isolated Cu adatom at an Mn-alloyed B-type step edge on Cu(111) (Mn in alternate edge sites) by transition-state theory on RPBE with PBEsol's prefactor (remark: the same calculation in r2SCAN+rVV10 missed its lab check on barriers; the added element's arrangement is assumed; the prefactor is assumed, and may be tenfold off; only a scale, as the barrier is under 3 kT) => Γ_ex per path for step descent at 250 °C 2e+11 s⁻¹, Γ_ex per path for step descent at 400 °C 3.3e+11 s⁻¹